Computed values

formula	space group	system	theory	remark	result
amorphous indium gallium zinc oxide with an atomic ratio of In:Ga:Zn = 2:1:3	-	O atom (neighbours Ga at 1.88 Å (which has 4 O), Zn at 1.98 Å (4 O), Zn at 2.12 Å (3 O), In at 2.29 Å (6 O); 2.55 Å from the defect) at an O vacancy holding two H (charge 0; as two H on metals; the missing O was bonded to 1 In, 1 Ga and 2 Zn; nearest metals Ga at 1.9 Å, Zn at 2.1 Å, Zn at 2.1 Å, In at 2.4 Å and Zn at 3.3 Å)	r²SCAN	not checked against measurements; a learned potential made the glass; with the core hole its sign may differ	initial-state chemical shift of the O 1s binding energy from its mean in the defect-free film 0.35 eV; O 1s binding energy shift in the initial-state approximation, relative to the same atom without the defect -0.31 eV
the reactant complex of the gas-phase reaction Hf(N(CH3)2)3Cp + Si(NH2)4 → Hf(NHSi(NH2)3)(N(CH3)2)2Cp + HN(CH3)2	-	singlet; second reactant: a molecular model of an amino group; surface modeled: silicon nitride	r²SCAN-D4//ωB97X-D3(BJ)	not checked against measurements	enthalpy relative to the separated reactants at 298 K -29.4 kJ/mol
reactant complex of the gas-phase reaction HfCpCl3 + SiH3OH → Hf(OSiH3)Cl3 + CpH	-	singlet; second reactant: a molecular model of a lone silanol, in its smallest model; surface modeled: silica	ωB97X-D3(BJ)	-	ΔS with respect to the free reactants at 298 K and 1 bar -181.2 J/(mol K); Hirshfeld partial charge summed over the first reactant's atoms -0.12 e
N_O defect in a-In-Ga-O (In/Ga = 1/2)	-	substituting for O that had Ga neighbors at 1.90, 1.90 and 1.97 Å and one In at 2.54 Å, Fermi energy at the conduction band edge, with respect to ½N$_2$ and ½O$_2$	HISS	a learned potential made the glass; not checked against measurements, and a related check on crystals missed; one site in one model	E$_{form}$, charge state +1 6.43 eV; E$_{form}$, charge state -1 2.61 eV
AlN (aluminum nitride)	-	$\mathrm{V_{Al}}$-mediated $\mathrm{Sn_{Al}}$ diffusion, path: the lowest for long-range travel within one plane, charge -2	r²SCAN	a rival form or path lies close; not checked against measurements	migration barrier at a hydrostatic volumetric strain of -1.5% 2.718 eV; migration barrier at a hydrostatic volumetric strain of +1.5% 2.703 eV; diffusion barrier at -2% equibiaxial strain in the (001) plane 2.654 eV; diffusion barrier at +2% equibiaxial strain in the (001) plane 2.703 eV; lowest migration barrier over all orientations with uniaxial stress along [100] giving -1% strain 2.686 eV; lowest migration barrier over all orientations with uniaxial stress along [100] giving +1% strain 2.685 eV
amorphous indium gallium zinc oxide with an atomic ratio of In:Ga:Zn = 3:1:2	-	O atom (bonded to 3 In and 1 Zn at 1.98 to 2.17 Å), defect-free quenched configuration #5	r²SCAN	such values missed their lab check; a learned potential made the glass	oxygen-17 quadrupolar coupling C_Q 1.13 MHz; electric field gradient asymmetry parameter 0.62
diamond cubic Si	Fd-3m	As on Si's site next to interstitial C, charge -1, atom: Si with 1 C at 1.82 Å, 3 Si at 2.31 to 2.44 Å and 1 As at 2.74 Å, 1.8 Å from the defect	r²SCAN ΔSCF	such values missed their lab check; one k-point can split like atoms by about 0.3 eV; the frozen core may make Si's shifts 10 to 20% too large	Si 2p core-level shift relative to the perfect crystal -0.33 eV; initial-state Si 2p binding-energy shift with respect to the pristine crystal -0.41 eV; final-state relaxation contribution to the Si 2p BE shift from the perfect-lattice value 0.08 eV
the reaction Zn(C2H5)(hfac)* → Zn(C2H5)* + hfac* on Cu(111)	-	hfac: hexafluoroacetylacetonate	RPBE//rev-vdW-DF2	the reactant is unbound in this method, so this means little	energy barrier for the surface reaction from the adsorbed initial state 0.22 eV
β-Si$_3$N$_4$(0001) with surface group densities of 6.0 nm⁻² for NH$_2$ and 6.0 nm⁻² for NH	-	etch step (*N)2(*NH)Si(OH) + H2O(g) → (*N)2Si(OH)2···*NH2 (H2O adding across the Si-N back bond (to *NH)), 1.50 nm² surface cell	rev-vdW-DF2//r²SCAN+rVV10	not checked against measurements	binding energy of the reactant to the surface (negative if bound) -0.53 eV; product energy relative to the separated reactants 0.98 eV
ethylbenzene adlayer on Mo(321)	-	1.67 nm² cell, PhEt: ethylbenzene	rev-vdW-DF2	a forced packing, past saturation	Φ at 3.0 adsorbates per nm² 3.06 eV; mean Bader charge per adsorbate at 3.0 per nm² -0.90 e
the reaction RhF6* + AlI3* → RhF5* + AlFI3* on Al/Rh-terminated RhAl(110)	-	-	r²SCAN+rVV10//rev-vdW-DF2	this method puts whole depositions too far uphill; an adsorbate has partly split	reaction energy for separately adsorbed reactants and products -4.78 eV
gas-phase electron-impact dissociative ionization CH$_3$OO + e⁻ → O⁺ + OCH$_3$ + 2e⁻	-	parent molecule: methylperoxyl radical	CCSD(T)//ωB97X-D3(BJ)	not checked against measurements	thermochemical onset at 0 K 16.03 eV
aqueous [Fe(CN)6]⁴⁻	-	octahedral, singlet, ligand bound by 6 C; ligand, in any protonation state: cyanide	B3LYP-D4/C-PCM with no outer waters	-	d(Fe–C_ligand) 1.946 angstrom
CCCC_ads → CCC_ads + C$_{ads}$ on RhSi(011) (MnP prototype, Si surface termination, Miller indices for b < a < c)	-	-	r²SCAN+rVV10//rev-vdW-DF2	not checked against measurements	reaction energy for separately adsorbed reactants and products 1.29 eV
CSi	P6$_3$mc	(1,2) stacking fault on (0001), 4H polytype, Zhdanov notation read towards the Si face, fault repeat distance 48 Å	r²SCAN	not checked against measurements	theoretical E$_g$ without the fault 2.607 eV
amorphous InGaZnO$_4$	-	Zn atom (bonded to 4 O; 2.53 Å from the defect) at interstitial H (charge -1; as a hydroxyl; nearest metals Zn at 2.3 Å, Zn at 2.5 Å, Zn at 2.6 Å, In at 2.7 Å and Ga at 3.3 Å)	LAK on r²SCAN geometries	such values missed their lab check; a learned potential made the glass; it may ionize in a larger cell; metals trap two of the electrons, and in HSE06 such forms are almost never as stable as charge +1	electric quadrupole interaction constant C_Q(⁶⁷Zn) -15.1 MHz
BeTe	F-43m	slip by 1/2[1-10] on (111), in the shuffle set	r²SCAN	not checked against measurements	unstable stacking fault energy γ$_{usf}$ with relaxation only normal to the slip plane 1183 mJ/m²; normalized displacement at the GSFE curve maximum, with atoms relaxed only normal to the fault plane 0.5; theoretical shear strength from the maximum slope of the γ-surface slip path, with relaxation only perpendicular to the slip plane 9.89 GPa
zinc blende AlN with Gd on 16.7% of the cation sites	-	stress-free, one quasi-random Al40Gd8N48 cell	r²SCAN+rVV10	not checked against measurements	energy relative to the wurtzite-type (B4) structure 73.8 meV per formula unit
I/Pt(111) adlayer system with atomic I	-	surface cell area 1.29 nm²	harmonic free energies on optB88-vdW//rev-vdW-DF2	rough, and ignores reactions; a lower bound, as no denser layer was counted	equilibrium surface density of the adlayer, 200 °C, 10 Pa I2 7.0 per nm²
a free-standing (001) film of 6 cation layers cut from monoclinic (P21/c) HfO2	-	with 1 × (O replaced by 2 F) on each face per 26 Å² cell	PBEsol on r²SCAN+rVV10 geometries	not checked against measurements	specific surface energy (mean of both faces, relative to the crystal and free HF and H2O at 0 K) 0.1 J/m²; energy measured from bulk monoclinic (P21/c) and reservoirs of free HF and H$_2$O at 0 K 16.5 meV per cation; surface reaction energy for HF on the bare film, per O swapped for 2 F with H$_2$O eliminated (negative if downhill) -2.697 eV; size of the vacuum-level shift from one face to the other 0.00 eV
Al$_3$Sc intermetallic	Pm$\bar{3}$m	isolated [110] nanowire with a diameter of 0.55 nm, made, 8-atom Al$_6$Sc$_2$ repeat unit	r²SCAN	this method missed its lab check on elements' work functions	work function 3.47 eV
α-cristobalite SiO2(101) with 4.9 single silanols per nm²	-	band of the O-H stretch of hydrogen-bonded OH bonded to Si (one mode per cell) at the reacting site after the step O-HfCl3* + N2H4 → O-HfCl2(NHNH2)* + HCl (earlier: HfCl4 binds at O-H and loses Cl as HCl), 1.6 nm² cell	r²SCAN+rVV10	not checked against measurements; the product may have lower forms	IR intensity per cell with the field normal to the surface 230 km/mol
amorphous In-Ga-Zn oxide (In:Ga:Zn = 4:2:3)	-	In atom (bonded to 6 O at 2.09 to 2.47 Å), defect-free, quenched sample 3	HSE06 on r²SCAN geometries	such values missed their lab check, which had only other elements; a learned potential made the glass	¹¹⁵In NQCC (C_Q) -248 MHz
CH$_2$CCH$_2$ on Al/Ir-terminated IrAl(110)	-	-	rev-vdW-DF2	this method missed its lab check	chemisorption or physisorption energy (negative if bound) -1.80 eV; ΔE$_{form}$ (ref. CH$_4$(g) and H$_2$(g)) 2.91 eV
gaseous GeHBr3⁻	-	doublet, anion of: tribromogermane	ωB97X-D3(BJ)	-	minimum Hirshfeld spin population on any Br atom 0.10; highest Hirshfeld spin population among the bromine atoms 0.22
bare TiSi$_2$(001) in the C54 phase	-	reaction MoO2Cl2 → MoOCl2* + O* at a full inhibitor layer of aniline (bound by aniline → C6H6N* + H*; 4.5 per nm²), 1.57 nm² supercell	r²SCAN+rVV10	not checked against measurements; the slab has a lower form; the top may be a constrained point on the way into the layer	transition-state energy referenced to the reactants at infinite separation 0.75 eV; E$_{TS}$(inhibited) − E$_{TS}$(uninhibited), each at its best site 6.08 eV
Os	P6$_3$/mmc	$\mathrm{O_{i}}$ migration	PBEsol on rescaled r²SCAN geometries	the same calculation in r2SCAN missed its lab check on diffusivities; reaching this path from the most stable site may cost more	[001] migration barrier ΔE$_{mig}$ without zero-point vibrational energy (ZPVE) 1.47 eV; energy barrier for [001] diffusion with zero-point vibrational energy from r2SCAN 1.44 eV
initially bare bixbyite In2O3(111), after adsorbing 10.1 HF per nm²	-	1.78 nm² cell	r²SCAN+rVV10	a rebuilt layer, which a real surface needn't reach; from a provisional projection	avg. ICOHP(O–In) before modification (intact back bonds, lifted surface O bound to 2 added H) -4.21 eV; avg. intact O-In back-bond ICOHP (after modification, lifted surface O bonded to 2 added H) -3.46 eV
amorphous indium gallium zinc oxide with an atomic ratio of In:Ga:Zn = 1:2:1	-	Zn atom (neighbours O at 1.89, 1.92, 1.99 and 2.15 Å; nearest metal In at 2.92 Å; 4.43 Å from the defect) at interstitial H (charge 0; as H on metal; nearest metals Zn at 1.7 Å, Ga at 2.5 Å, Ga at 2.8 Å, Ga at 2.9 Å and In at 2.9 Å)	LAK on r²SCAN geometries	a learned potential made the glass; the isotropic part lacks core polarization; this form is never the stable one in HSE06	A$_{iso}$(⁶⁷Zn) -5.1 MHz; principal value of A(⁶⁷Zn) with the smallest magnitude -3.1 MHz; ⁶⁷Zn HFC tensor principal value of intermediate magnitude -5.6 MHz; ⁶⁷Zn HFC tensor principal value of greatest magnitude -6.5 MHz
cubic AsB	F$\bar{4}$3m	interstitial Si atom ($\mathrm{Si_{i}}$), defects of charge +2, ignoring scattering from mobile carriers	PBEsol (partly with r²SCAN force constants) + T-matrix and Boltzmann transport	the same calculation in r2SCAN missed its lab check on dopants that give free carriers; from a small supercell, whose images affect the defect strongly	phononic thermal conductivity at 300 K with 1 × 10¹⁷ defects per cubic centimeter 1210 W/m·K; lattice thermal conductivity at 300 K for a defect concentration of 1 × 10¹⁸ cm⁻³ 957 W/m·K; 300 K lattice thermal conductivity at a defect density of 1E19 cm-3 395 W/m·K; 300 K lattice thermal conductivity at a defect density of 1E20 cm-3 134 W/m·K; lattice thermal conductivity (LTC) with 1 × 10^21 defects/cm^3 at T = 300 K 63.0 W/m·K
1.56 at.% Ge-substituted Si (Fd-3m, impurity density 7.7×10²⁰ cm⁻³)	-	neutral dopants in a periodic supercell, undoped r2SCAN lattice parameters, without SOC	HSE06 on r²SCAN geometries	not checked against measurements	doping-induced valence band edge shift (aligned at the host cores) 0.010 eV; unfolded spectral weight of the valence band maximum 100 %; Ge contribution to the valence band maximum 2.5 %; doping-induced conduction band edge shift (aligned at the host cores) 0.003 eV; spectral weight retained by the conduction band edge 99 %; percentage contribution of germanium to the conduction band minimum (CBM) 2.0 %
cyclo[C(CH$_2$CH$_3$)(O)CCHCHCH]* on Ru(10$\bar{1}$5)	-	-	r²SCAN+rVV10//rev-vdW-DF2	the same calculation in rev-vdW-DF2 missed its lab check	formation energy (gas-phase references: CH$_4$, H$_2$O, H$_2$) 6.09 eV